crystal; symmetry; system; method; AIMD crystal volume at the calculated melting temperature [Å³ per atom]
trigonal HfPt3In5; P3m1; temperature: melting, phases: both; ab initio molecular dynamics (r2SCAN, at a learned potential's melting point); 22.60
tetragonal RhAu2Al6; I4/mmm; temperature: melting, phases: both; ab initio molecular dynamics (r2SCAN, at a learned potential's melting point); 18.38